We ran MACE-MPA-0 (machine-learned potential) on AgAl (P-6m2) and found that its formation enthalpy is -0.05 eV atom⁻¹.

When IrNi3Si4 (Pm) is calculated with SevenNet-l3i5 (machine-learned potential), the formation enthalpy is -0.56 eV atom⁻¹.

We ran PBE on AgNiF4 (Cmmm) and found that its formation enthalpy is -1.43 eV atom⁻¹.

We ran PBEsol on Sc2AlGaN4 (P4/mmm) (remark: doubtful: it includes the strain energy of another functional's geometry) and found that its formation enthalpy is -1.29 eV atom⁻¹.

We ran SevenNet-l3i5 (machine-learned potential) on HfMoSi2 (Pmm2) (remark: doubtful: it relaxed to a cell whose proportions differ from the given one's by over 8%) and found that its formation enthalpy is -0.46 eV atom⁻¹.

We ran PET-MAD-S 1.6 (machine-learned potential) on NbC (niobium carbide) (P63/mmc) and found that its formation enthalpy is -0.62 eV atom⁻¹. Experiment gives NbC (Fm-3m) a formation enthalpy of -0.7198 eV/atom (298 K).

When antipolar orthorhombic zirconia is calculated with LDA, the formation enthalpy is -3.89 eV atom⁻¹. Experiment gives ZrO2 (baddeleyite, P21/c) a formation enthalpy of -258.2 kcal/mol.

When Ga5AlN6 (P3m1) is calculated with r2SCAN+rVV10, the formation enthalpy is -0.87 eV atom⁻¹.

When AgTlSe2 (I-42d) is calculated with PET-OMat-S (machine-learned potential), the formation enthalpy is -0.20 eV atom⁻¹.

When SnGeSi10 (Cm) is calculated with PET-OMat-S (machine-learned potential), the formation enthalpy is 0.06 eV atom⁻¹.

When Sn2SSe3 (P-3m1) (P-3m1 order with 25% unlike pairs) is calculated with PBE+D3(BJ), the formation enthalpy is -0.41 eV atom⁻¹.

When Pb2HfSnO6 (Pmm2) is calculated with PBE (remark: doubtful: it includes the strain energy of another functional's geometry), the formation enthalpy is -1.98 eV atom⁻¹.